Computed values

The point defect Ge_Sn in ilmenite-type ZnSnO₃ (1-in-8 replacement) was studied in MACE-MPA-0 (machine-learned potential), where its energy of substitution equals 0.0 eV.
Within PBEsol, Al substituting for Zn (site 2 of 3) in CdZn3O4 (R3m) (1 in 12) (remark: doubtful: it includes the strain energy of another functional's geometry) is found to have an energy of substitution of -3.3 eV.
Within SevenNet-0 (machine-learned potential), the point defect Cl_Te (3-fold site) in rhombohedral PbSb₂Te₄ (R-3m) (1-in-16 replacement) (remark: doubtful: it includes the strain energy of another functional's geometry) is found to have an energy of substitution of -0.8 eV.
The point defect Ti_Nb in half-Heusler NbFeSb (1-in-8 replacement) was studied in MACE-MPA-0 (machine-learned potential), where its energy of substitution equals -0.5 eV.
Within r2SCAN+D4+SOC, the point defect Ga_Cd in tetragonal ordered Cd₀.₂₅Hg₀.₅Zn₀.₂₅Te (I-4) (1-in-4 replacement) (remark: doubtful: it includes the strain energy of another functional's geometry) is found to have an energy of substitution of 1.0 eV.
Within rVV10, the point defect Sb_S in monoclinic PdSeS (P2₁/c) (1-in-8 replacement) is found to have an energy of substitution of 0.0 eV.
The point defect P_O (next to 3 Mg and 3 Zn) in rhombohedral ordered Mg₀.₅Zn₀.₅O (R-3m) (1-in-16 replacement) was studied in SevenNet-l3i5+D3(BJ) (machine-learned potential), where its energy of substitution equals 5.6 eV.
The point defect Co_Fe in hexagonal FeNbSe₄ (P-6m2) (1-in-4 replacement) was studied in rev-vdW-DF2, where its energy of substitution equals 0.2 eV.